Simulation summary

1. TiSb2 (I4/mcm): r2SCAN+rVV10 net magnetic moment μ 0.00 μB per atom